Computed values

crystal & space group & case & theory & remark & result & measured \\
\hline
AgCuCoSn & Pmm2 & - & DFT-PBEsol & - & volumetric mass density 9.909 g/cm^3; average nearest-neighbor distance ⟨d_NN⟩ 2.618 angstrom; lattice parameter along the a axis 3.968 angstrom; b 4.007 angstrom; length of lattice vector c 7.358 angstrom; average of the 12 shortest interatomic distances from the Co site 2.673 angstrom & - \\
ordered Sn₀.₅Si₀.₅S₂ & I-4 & - & DFT-PBEsol & - & volumetric mass density 3.100 g/cm^3; average nearest-neighbor distance ⟨d_NN⟩ 2.179 angstrom; lattice parameter along the a axis 5.668 angstrom; length of lattice vector c 9.170 angstrom; average of the 4 shortest interatomic distances from the Sn site 2.424 angstrom & - \\
Ca4AsNbS8 & C2/m & - & DFT-PBE & - & volumetric mass density 2.940 g/cm^3; average nearest-neighbor distance ⟨d_NN⟩ 2.555 angstrom; lattice parameter along the a axis 15.14 angstrom; b 4.824 angstrom; length of lattice vector c 9.510 angstrom; β (conventional cell) 108.0 degrees & - \\
TaCoW₂ & F-43m & +2% (001) biaxial strain & DFT-PBEsol & not the ground state & volumetric mass density 16.57 g/cm^3; average nearest-neighbor distance ⟨d_NN⟩ 2.705 angstrom; min. W–1NN distance 2.705 angstrom; longest center-to-vertex distance in the W coordination polyhedron 2.705 angstrom; relative change in the (001) interplanar spacing -2.142 % & - \\
CsRbBiTlCl₆ & F-43m & - & DFT-PBEsol & - & volumetric mass density 3.921 g/cm^3; average nearest-neighbor distance ⟨d_NN⟩ 2.972 angstrom; lattice parameter along the a axis 11.27 angstrom; average of the 6 shortest interatomic distances from the Bi site 2.686 angstrom & - \\
Li₇HfO₆ & R3 & - & DFT-PBEsol & - & volumetric mass density 4.020 g/cm^3; average nearest-neighbor distance ⟨d_NN⟩ 1.921 angstrom; lattice parameter along the a axis 5.582 angstrom; length of lattice vector c 14.84 angstrom; average of the 6 shortest interatomic distances from the Hf site 2.083 angstrom & - \\
LaPdAl₃ & I4mm & - & DFT-PBE & - & volumetric mass density 5.246 g/cm^3; average nearest-neighbor distance ⟨d_NN⟩ 2.654 angstrom; lattice parameter along the a axis 4.369 angstrom; length of lattice vector c 10.82 angstrom; average of the 5 shortest interatomic distances from the Pd site 2.514 angstrom & - \\
ordered W₂Si₀.₅Ge₂.₅ & Imm2 & - & DFT-r2SCAN & - & volumetric mass density 9.159 g/cm^3; average nearest-neighbor distance ⟨d_NN⟩ 2.520 angstrom; lattice parameter along the a axis 2.650 angstrom; b 4.539 angstrom; length of lattice vector c 33.96 angstrom; average of the 4 shortest interatomic distances from the W site 2.565 angstrom & - \\
ZrSiN2 & P4/mmm & - & DFT-PBEsol & - & volumetric mass density 5.499 g/cm^3; average nearest-neighbor distance ⟨d_NN⟩ 2.223 angstrom; lattice parameter along the a axis 3.144 angstrom; length of lattice vector c 4.500 angstrom; average of the 6 shortest interatomic distances from the Si site 2.232 angstrom & - \\
In₃B₅N₈ & P3m1 & - & r²SCAN+D3(BJ) & - & volumetric mass density 4.668 g/cm^3; average nearest-neighbor distance ⟨d_NN⟩ 1.798 angstrom; lattice parameter along the a axis 2.642 angstrom; length of lattice vector c 30.04 angstrom; average distance from the In site to its first coordination shell 2.268 angstrom & - \\
InNbC2 & P63mc & - & DFT-PBE & doubtful & volumetric mass density 6.151 g/cm^3; average of the 4 shortest interatomic distances from the In site 2.250 angstrom & - \\
HfSi₃CGe₃ & Pmm2 & - & DFT-PBEsol & - & volumetric mass density 5.257 g/cm^3; average nearest-neighbor distance ⟨d_NN⟩ 2.183 angstrom; lattice parameter along the a axis 3.876 angstrom; b 7.182 angstrom; length of lattice vector c 5.591 angstrom; average of the 4 shortest interatomic distances from the Hf site 2.420 angstrom & - \\
GeSn3S5Se3 & Pm & - & PBE+D3(BJ) & - & volumetric mass density 5.024 g/cm^3; average nearest-neighbor distance ⟨d_NN⟩ 2.561 angstrom; lattice parameter along the a axis 6.355 angstrom; b 3.677 angstrom; length of lattice vector c 11.68 angstrom; β (conventional cell) 90.21 degrees & - \\
NbW₂C₃ & P6₃/mmc & - & DFT-r2SCAN & - & volumetric mass density 11.08 g/cm^3; average nearest-neighbor distance ⟨d_NN⟩ 2.100 angstrom; lattice parameter along the a axis 3.637 angstrom; length of lattice vector c 12.99 angstrom & - \\
CaF2-type CoSi₂ & - & - & DFT-PBE & - & volumetric mass density 4.971 g/cm^3; average nearest-neighbor distance ⟨d_NN⟩ 2.320 angstrom; lattice parameter along the a axis 5.358 angstrom; average of the 8 shortest interatomic distances from the Co site 2.320 angstrom & density 4.95 g/cm³ (cubic), a = 5.376 Å (fluorite type) \\
ZrMoN₂ & P-3m1 & P-3m1 configuration, 25% heteroatomic pairs & DFT-r2SCAN & - & volumetric mass density 8.040 g/cm^3; average nearest-neighbor distance ⟨d_NN⟩ 2.226 angstrom & - \\
Fe2ZrWO8 & Amm2 & - & DFT-PBE & not the ground state & volumetric mass density 5.068 g/cm^3; average nearest-neighbor distance ⟨d_NN⟩ 1.855 angstrom; lattice parameter along the a axis 6.436 angstrom; b 5.965 angstrom; length of lattice vector c 8.786 angstrom; average of the 6 shortest interatomic distances from the Fe site 2.092 angstrom & - \\
LiInO₂ & P4/mmm & - & rev-vdW-DF2 & - & volumetric mass density 6.124 g/cm^3; average nearest-neighbor distance ⟨d_NN⟩ 2.015 angstrom; lattice parameter along the a axis 3.781 angstrom; length of lattice vector c 2.917 angstrom; average of the 4 shortest interatomic distances from the In site 2.388 angstrom & - \\
CuAu-ordered GaAs₀.₅Sb₀.₅ & P-4m2 & - & DFT-r2SCAN & - & volumetric mass density 5.425 g/cm^3; average nearest-neighbor distance ⟨d_NN⟩ 2.529 angstrom; lattice parameter along the a axis 4.175 angstrom; length of lattice vector c 5.903 angstrom; average of the 4 shortest interatomic distances from the Ga site 2.558 angstrom & - \\
Cs₂AgTlCl₆ & P4/mmm & - & DFT-PBEsol & - & volumetric mass density 4.523 g/cm^3; average nearest-neighbor distance ⟨d_NN⟩ 2.810 angstrom; lattice parameter along the a axis 5.246 angstrom; average of the 6 shortest interatomic distances from the Tl site 2.622 angstrom & - \\
ordered Hg₀.₅Cd₀.₅Se₀.₅Te₀.₅ & R3m & - & DFT-PBEsol & - & volumetric mass density 8.685 g/cm^3; average nearest-neighbor distance ⟨d_NN⟩ 2.875 angstrom; lattice parameter along the a axis 4.101 angstrom; length of lattice vector c 20.46 angstrom; average of the 6 shortest interatomic distances from the Cd site 2.898 angstrom & - \\
TaSbS₅ & Amm2 & - & DFT-PBEsol & - & volumetric mass density 4.161 g/cm^3; average nearest-neighbor distance ⟨d_NN⟩ 2.446 angstrom; lattice parameter along the a axis 4.578 angstrom; b 4.988 angstrom; length of lattice vector c 16.19 angstrom; average of the 6 shortest interatomic distances from the Sb site 2.606 angstrom & - \\
GaAlS₃ & Cm & - & DFT-PBEsol & - & volumetric mass density 3.409 g/cm^3; average nearest-neighbor distance ⟨d_NN⟩ 2.290 angstrom; lattice parameter along the a axis 15.35 angstrom; b 3.607 angstrom; length of lattice vector c 6.965 angstrom; β (conventional cell) 102.9 degrees & - \\
TiRu₂IrO₈ & Pmmm & - & DFT-PBE & - & volumetric mass density 7.320 g/cm^3; average nearest-neighbor distance ⟨d_NN⟩ 1.974 angstrom; lattice parameter along the a axis 3.103 angstrom; b 6.455 angstrom; length of lattice vector c 6.458 angstrom; average of the 6 shortest interatomic distances from the Ti site 1.983 angstrom & - \\